SevenNet-0 (machine-learned potential) gives the (101) SrZn2P2 surface (I4/mmm) (11.2 Å film) a surface energy of 0.46 J m-2. DFT (LDA) predicts that the (001) NaScGe2O6 pyroxene surface (10.7 Å film) (remark: doubtful: it includes the strain energy of another functional's geometry) has a surface energy of 1.36 J m-2. DFT-r2SCAN predicts that the (11-20) surface of KO3Br (R3m) (5.9 Å film) has a surface energy of 0.19 J m-2. DFT-r2SCAN predicts that the (010) Ti3Cu2Al4 surface (C2/m) (4.2 Å film) has a surface energy of 1.75 J m-2. PET-OMat-S (machine-learned potential) predicts that the (100) Sc4TiN4 surface (I4/m) (7.0 Å film) has a surface energy of 1.69 J m-2. DFT-PBEsol gives the (11-20) TiNiAl2 surface (P3m1) (9.8 Å film) a surface energy of 1.52 J m-2. DFT (LDA) predicts that the (11-20) GdGa2 surface (P6/mmm) (8.4 Å film) (remark: doubtful: it includes the strain energy of another functional's geometry) has a surface energy of 1.55 J m-2. WC gives the (0001) Mg7In2 surface (P-31m) (7.8 Å film) a surface energy of 0.69 J m-2.